Computed values

- low-density amorphous InGaZnO<sub>4</sub> (5.24 g/cm³), O atom (bonded to 2 In and 1 Ga at 1.83 to 2.11 Å), defect-free, quenched sample 1: r2SCAN (remark: such values missed their lab check; a learned potential made the glass) quadrupole coupling C_Q of ¹⁷O 5.94 MHz, field-gradient asymmetry η 0.14